Calculated properties

1. Ca-doped antipolar orthorhombic Pbca Hf0.75Zr0.25O2 with 3.12% Ca on the cation sites and 1.56% charge-compensating O vacancies on the O sites, stress-free, Hf23Zr8CaO63 SQS supercell, one configuration: HSE06 on r2SCAN+rVV10 geometries (remark: not checked against measurements) offset of the highest occupied level from that of the polar Pca2_1 phase, aligned at the anions -0.11 eV, anion-aligned conduction band edge, with the polar Pca21 phase's conduction band edge as zero 0.31 eV
2. C (Fd-3m), substitutional Ge on the C site at the 30° Shockley partial dislocation, Burgers vector 1/6⟨112⟩, line along ⟨110⟩, glide plane (111), core structure: glide set, with its core atoms paired along the line, one defect per 10.1 Å of line: dielectric-dependent r2SCAN hybrid on r2SCAN geometries (remark: the same calculation in r2SCAN missed its lab check in Si) E_b to the dislocation (q = 0, E_b > 0 attractive) 2.14 eV
3. hexagonal MoTe2, interstitial ruthenium atom (Ru_i): r2SCAN+rVV10 with HSE06 band edges (remark: a lower state may be missing) maximum stable charge state, q_max 1 e
4. amorphous gallium zinc oxide with an atomic Ga:Zn ratio of 1:1, O atom (bonded to 2 Ga and 1 Zn; 2.01 Å from the defect) at interstitial H (charge +1; as a hydroxyl; nearest metals Zn at 2.4 Å, Zn at 2.5 Å, Zn at 2.5 Å, Ga at 3.0 Å and Zn at 3.0 Å): DFT (r2SCAN) (remark: such values missed their lab check; a learned potential made the glass) electric quadrupole coupling constant C_Q of the O-17 nucleus -3.56 MHz, asymmetry parameter of the nuclear quadrupole interaction 0.29
5. individual Si atom on the (100) surface of W: transition-state theory on PBEsol with r2SCAN+rVV10's prefactor (remark: the same calculation in r2SCAN+rVV10 missed its lab check on barriers) single-path hopping rate in the second most favourable direction at 25 °C 6.7e-25 s⁻¹, single-path hopping rate in the second most favourable direction at 100 °C 1.9e-17 s⁻¹, single-path hopping rate in the second most favourable direction at 250 °C 6.1e-09 s⁻¹, single-path hopping rate in the second most favourable direction at 400 °C 0.00031 s⁻¹
6. titanium silicide TiSi2 (Cmcm), freestanding nanowire (growth direction [100], diameter 1.47 nm), longitudinal transport at 300 K, one 42-atom Ti14Si28 unit per period: PBEsol on rescaled r2SCAN geometries (remark: not checked against measurements; functionals differ widely on its moments; its moments gain little, and may vanish with more k-points) ballistic-limit conductance (chemical potential shift Δμ = -0.2 eV) 7.01 G₀, ballistic-limit conductance (chemical potential shift Δμ = -0.1 eV) 6.98 G₀, ballistic-limit conductance (chemical potential shift Δμ = +0.1 eV) 5.73 G₀, ballistic-limit conductance (chemical potential shift Δμ = +0.2 eV) 5.59 G₀
7. phosphosilicate glass with one P to eight Si (modelled as Si32P4O74), reaction Si-O + CH3OH → Si-OCH3 + H-O of one molecule with one Si-O bond, at one 1.63 Å bond picked for a low transition state, with the attacked Si bonded to 4 O, and the leaving O to 1 P and 1 Si at an angle of 155° to the bond: r2SCAN+rVV10 (remark: not checked against measurements; the glass is a bond-switching model) ΔE(free molecule + empty glass → pre-reaction complex) -0.55 eV
8. short-circuited Mo(110)/Pca2_1-Hf0.5Zr0.5O2(001)/Mo(110) heterostructure, 8 cation planes thick, ordered alloy, bcc Mo strained to fit the film, abrupt single-domain model, polarization counted from cubic fluorite, with Zr in place of all the outermost cations at its top interface, polarized away from the top interface: HSE06 band edges on the r2SCAN+rVV10 line-up (remark: this method missed its lab check) electron barrier height for polarization directed away from the interface 2.23 eV, n-type Schottky barrier with polarisation pointing towards the interface 1.92 eV, Φ_p (P pointing away from the interface) 3.53 eV, hole SBH at the interface on the head side of the polarization vector 3.84 eV
9. glassy GeSe, reaction Ge-Se + H2 → Ge-H + H-Se of one molecule with one Ge-Se bond, at one 2.48 Å bond picked for a low transition state, with the attacked Ge bonded to 2 Se and 2 Ge, and the leaving Se to 2 Ge at an angle of 86° to the bond, at the transition state: r2SCAN+rVV10 (remark: a learned potential made the glass) Bader charge on Ge at the site of attack 0.41 e, q_Bader(leaving Se) -0.56 e, partial charge (Bader) on the attacking H of the molecule -0.18 e, net atomic charge of the transferred H from Bader analysis 0.12 e
10. beta-Ga2O3 (C2/m), Al on Ga's site next to Zn on Ga's site, charge +1, spin 1, on the Ga site with 4 O at a mean 1.84 Å and the Ga site with 6 O at a mean 2.00 Å, about C1 symmetry, nucleus: O with 2 Ga at 1.91 to 2.02 Å and 1 Zn at 2.00 Å, 3.13 Å from the atom with the most spin: hybrid DFT (HSE06) Fermi contact hyperfine coupling a_iso of ¹⁷O -35.9 MHz, uniaxial hyperfine constant b of the oxygen-17 nucleus (A∥ = a + 2b) -54.5 MHz, e²qQ/h for ¹⁷O -9.26 MHz, nuclear quadrupole coupling asymmetry η 0.34, spin-up minus spin-down electron count in the atom's Voronoi cell 0.695 electrons, net s-electron spin within the atom's projector augmented-wave sphere 0.014 electrons
11. gallium phosphide GaP, erbium substitutional on gallium (Er_Ga): DD-RSH-CAM (remark: this charge state isn't settled) d_min(Er–P), q = +1 2.60 angstrom, displacement of Er from the lattice site in charge state +1 0.57 angstrom
12. bilayer of MoSiGeN4 (N-Si-N-Mo-N-Ge-N from the bottom) on WSi2N4 sliding from AbBcBbA BaAcAaB to AbBcBbA CbBaBbC stacking, stacking sequence read from the bottom up, capital letters denote anions, lattice-matched by strain: rev-vdW-DF2 (remark: not checked against measurements) cell parameter a 2.931 angstrom, change in the electrostatic potential jump, upper minus lower vacuum -1.5 mV, 2D ferroelectric polarization (half the magnitude of the out-of-plane dipole change per area on switching) 0.007 pC/m, peak interlayer shear stress (out of AbBcBbA BaAcAaB stacking) 1198 MPa
13. hydroxylated ZrO2(001) of the monoclinic phase, with 7.5 bridging OH groups per nm², reaction O-H* + SiH3(NiPr2) → O-SiH3* + HNiPr2 (first ligand exchange), computational cell spanning 1.07 nm^2: r2SCAN+rVV10 (remark: other bonds change too; the saddle may be that of another motion) zero-point correction to the activation barrier (from an intermediate) -0.05 eV, zero-point correction to E_TS − E(separated reactants) 0.04 eV
14. (-111) HfF4 surface, reaction Hf* + F* + Si(CH3)3(OCH3)(g) → Hf(OCH3)* + SiF(CH3)3(g) at a top Hf atom (originally bonded to 6 F), in-plane supercell area: 1.78 nm2: HSE06-D3(BJ)//r2SCAN+rVV10 (remark: not checked against measurements) reaction energy for uptake of the ligand -0.52 eV
15. amorphous gallium zinc oxide with an atomic Ga:Zn ratio of 2:1, Zn atom (bonded to 4 O at 1.89 to 2.02 Å), quenched structure 3, no defects: LAK on r2SCAN geometries (remark: such values missed their lab check; a learned potential made the glass) electric quadrupole interaction constant C_Q(⁶⁷Zn) 18.2 MHz
16. Ir (Fm-3m), freestanding 5.01 nm (100) film, 26-layer slab: DFT (r2SCAN) (remark: this method missed its lab check on elements' work functions) workfunction ϕ 5.65 eV
17. BAs (F-43m), (1 1 1) face, 19.3 Å slab, cut between atomic planes 2.07 Å apart, with B outermost on one side and As on the other, reconstructed in a cell of 3.38 × 5.86 Å, on the side cut with B outermost, for the outermost As atom: DFT (r2SCAN) (remark: may depend on the slab's thickness) q_Bader -0.12 e, shortest As-B interatomic distance 2.056 angstrom
18. cubic Y2O3, fluorine-nitrogen pair (F_O–N_O), charge -1, spin 1/2, about C1 symmetry, nucleus: O with 4 Y at 2.21 to 2.30 Å, 4.56 Å from the atom with the most spin: PBEsol on HSE06 geometries (remark: this charge is never the stable one) Fermi contact hyperfine coupling a_iso of ¹⁷O -13.8 MHz, uniaxial hyperfine constant b of the oxygen-17 nucleus (A∥ = a + 2b) -2.89 MHz, spin-up minus spin-down electron count in the atom's Voronoi cell 0.060 electrons
19. gas-phase reaction MoCp2 + Si(OH)(OSiH3)3 → MoH(OSi(OSiH3)3)Cp2, second reactant: a molecular model of a lone silanol; surface modeled: silica: ωB97X-D3(BJ) ΔS_rxn at 298 K and 1 bar -242.6 J/(mol K), ZPE correction to ΔH_rxn 11.2 kJ/mol
20. β-Si3N4(0001) surface terminated with 6.0 NH2 and 6.0 NH per nm², band of the bend of NH bonded to two Si (the 2nd highest in wavenumber of 4 such; one mode per cell) at the reacting site after the step N-H* + SiCl4 → N-SiCl3* + HCl, slab model with a cell area of 1.5 nm²: r2SCAN+rVV10 (remark: such values missed their lab check in r2SCAN+rVV10; the product may have lower forms) harm. freq. 1226 1/cm, vibrational wavenumber in the harmonic approximation with hydrogen exchanged for deuterium 1013 1/cm
21. amorphous oxide with a metal composition of In:Ga:Zn = 1:3:6, O atom (bonded to 2 Ga and 2 Zn; to 2 Ga and 1 Zn without the defect; 3.83 Å from the defect) at an O vacancy (charge +2; the missing O was bonded to 1 In and 3 Zn; nearest metals Zn at 2.2 Å, Zn at 2.2 Å, Zn at 2.3 Å, In at 2.4 Å and Zn at 3.0 Å): DFT (r2SCAN) (remark: such values missed their lab check; a learned potential made the glass; includes a lasting rearrangement of the glass) electric quadrupole coupling constant C_Q of the O-17 nucleus 5.07 MHz, asymmetry parameter of the nuclear quadrupole interaction 0.47
22. Si–O bond cleavage in Si(OH)2F-OSi(OH)3 (a cluster model of SiO2) by HF in aqueous solution, with 4 extra explicit water molecules and 1 M etchant, via an associative route: LC-ωPBE-D3(BJ)/SMD//B3LYP-D4 (remark: this method missed its lab check) free energy of the pre-reaction complex with respect to the isolated reactants at 25 °C 14.0 kJ/mol, relative Gibbs energy of TS1 (Si-F formation, 25 °C, separated reactants taken as zero) 42.6 kJ/mol, G_rel of the 1st intermediate (adduct, T = 25 °C, referenced to separated reactants) 21.2 kJ/mol, ΔG‡(TS2, H transfer) measured from the separated reactants at 25 °C 38.9 kJ/mol, ΔG of the second intermediate vs. separated reactants (adduct, 25 °C) 37.4 kJ/mol, ΔG‡ for Si-O bond cleavage via TS3 measured from the separated reactants at 25 °C 47.4 kJ/mol
23. interstitial O at the Σ5 (210)[001] symmetric tilt grain boundary in diamond-cubic Si, most stable interstitial site, charge 0, one solute atom per 0.99 nm²: DFT (r2SCAN) (remark: not checked against measurements) solute binding energy relative to an interstitial site in bulk Si, negative if bound -0.82 eV
24. IrAl3 intermetallic (P6_3/mmc), mode I cleavage on (0001), Na3As type structure, separation across a 1.24 Å gap, Al/Al terminations: DFT (r2SCAN) (remark: not checked against measurements; r2SCAN probably overstates the clean faces' magnetism) sum of the unrelaxed surface energies of the two cleavage faces (γ_1 + γ_2) 3.21 J/m², maximum traction under rigid separation 24.0 GPa, critical opening δ_c at peak cohesive stress 0.56 angstrom, rigid decohesion energy per bond crossing the cleavage plane 0.63 eV
25. rocksalt PbSe (Fm-3m), silver substitutional on lead (Ag_Pb): r2SCAN+rVV10 with HSE06 band edges (remark: this method missed its lab check) maximum stable charge state, q_max 0.00 e, minimum stable charge q_min -1 e
26. α-cristobalite SiO2(101) with 4.9 single silanols per nm², O atom (in C8H24N4O3Ta; bonded to 2 O) of the adsorbed product of the step O-Ta(NMe2)4* + O3 → O-Ta(NMe2)3(NMeCH2-OOOH)* (earlier: Ta(NMe2)5 binds at O-H and loses NMe2 as HNMe2), coverage 0.61 per nm²: r2SCAN ΔSCF on r2SCAN+rVV10 geometries (remark: not checked against measurements; the product may have lower forms; less sure, as electrons probably drifted into a level that the hole pulls down) ΔBE(O 1s) relative to the O atom bonded to 2 O atoms in O3(g) -7.43 eV, final-state part of the O 1s core-level shift relative to O bonded to 2 O in gas-phase O3 -2.97 eV
27. a-InGaZnO4 cooled at a rate of 3 × 10¹² K/s, O atom (bonded to 1 Ga and 2 Zn; to 1 Ga and 3 Zn without the defect; 2.63 Å from the defect) at an O vacancy with one H 3.4 Å away (charge -1; as H on metal; the missing O was bonded to 2 Ga and 2 Zn; the metals nearest to the vacant site are Zn at 1.3 Å, Zn at 1.6 Å, Ga at 2.3 Å, In at 2.8 Å and Ga at 3.2 Å): DFT (r2SCAN) (remark: not checked against measurements; a learned potential made the glass; it may ionize in a larger cell; metals trap two of the electrons, and in HSE06 such forms are almost never as stable as charge +1; without the cell's charged background, about 0.2 eV higher per unit of positive charge; with the core hole its sign may differ) initial-state O 1s core-level binding energy shift relative to the O average in the defect-free film -0.13 eV, initial-state oxygen 1s core-electron binding energy minus that of the same atom without the defect -0.48 eV
28. the aqueous cleavage of the Si-Si bond of SiH(SiH3)2-SiH3 (a cluster model of silicon) by HF, 6 further explicit waters, etchant at 1 mol/L, direct path with no adduct: PBE0-D3(BJ)/SMD//B3LYP-D4 (remark: this method missed its lab check) Gibbs free energy of activation ΔG‡ at 25 °C for the greatest climb from the reactants or any previously reached minimum 128.0 kJ/mol, log10 of the per-bond transition state theory rate in s⁻¹ at 25 °C in 1 M etchant -9.6
29. thermal ALD of TiN on N/Ti-terminated TiN(100) from TiCpCl3, then NH3, doses: 10 Pa for 2 s then 100 Pa for 10 s, with 5 s purges: a mean-field microkinetic model on RPBE//rev-vdW-DF2 (worse than guessing on published processes) (remark: this model missed its lab check; the model lacks some of a nitride's states, so a lack of growth may be false; the model has no sink for the precursor's carbon, so any that stays limits growth; no growth of TiN; that may be false, as this functional puts deposition too far uphill) net per-cycle N growth at 100 °C 0.00 atoms/nm², net per-cycle Ti growth at 100 °C 0.00 atoms/nm², net per-cycle N growth at 200 °C 0.00 atoms/nm², net per-cycle Ti growth at 200 °C 0.00 atoms/nm², net per-cycle N growth at 300 °C 0.00 atoms/nm², net per-cycle Ti growth at 300 °C 0.00 atoms/nm²
30. gallium nitride GaN, lithium-scandium pair (Li_Ga–Sc_Ga), spin-1/2 center with charge -1 and roughly C1 symmetry: PBEsol on HSE06 geometries integrated spin density summed over all Ga sites 0.00 electrons, integrated spin density summed over all Li sites 0.02 electrons, integrated spin density summed over all N sites 0.97 electrons, integrated spin density summed over all Sc sites 0.01 electrons
31. amorphous oxide with a metal composition of In:Ga:Zn = 3:1:1, O atom (bonded to 2 In and 1 Ga; 3.93 Å from the defect) at interstitial H (charge -1; as a hydroxyl; nearest metals Zn at 2.3 Å, In at 2.5 Å, Zn at 2.5 Å, In at 2.7 Å and In at 3.0 Å): HSE06 on r2SCAN geometries (remark: such values missed their lab check; a learned potential made the glass; metals trap two of the electrons, and in HSE06 such forms are almost never as stable as charge +1) electric quadrupole coupling constant C_Q of the O-17 nucleus -4.02 MHz
32. the reaction SiCl2OCH3* → CH3O* + SiCl2* on Si-terminated HfSi(210) (axes b < c < a): r2SCAN+rVV10//rev-vdW-DF2 (remark: the same calculation in rev-vdW-DF2 missed its lab check) transition-state energy relative to the adsorbed reactant 0.74 eV